{"formula": "BeHg4Se5", "sg": "I-4, tetragonal", "case": "Li incorporated on the Hg sublattice (LiHg)", "xc": "HSE", "trap level E_t − E_v (0/−) [eV]": 0.01, "trap depth E_c − E_t (0/−) [eV]": 0.60}
{"formula": "SrGa2O4", "sg": "P21", "case": "Ga vacancy, site 2a at 0.29 0.33 0.81", "xc": "HSE", "trap level E_t − E_v (−/3−) [eV]": 3.14, "trap depth E_c − E_t (−/3−) [eV]": 1.67}
{"formula": "MgHgS2", "sg": "P3m1", "case": "interstitial H", "xc": "DD-RSH-CAM", "remark": "further charges may be stable", "trap level E_t − E_v (+/−) [eV]": 2.26, "trap depth E_c − E_t (+/−) [eV]": 0.04}
{"formula": "La4O7Se3Si2", "sg": "I41/amd, tetragonal", "case": "La-site vacancy (VLa), site multiplicity 16, Wyckoff letter h, frac. coords 0 0.01 0.33", "xc": "HSE", "trap level E_t − E_v (−/3−) [eV]": 0.80, "trap depth E_c − E_t (−/3−) [eV]": 2.53}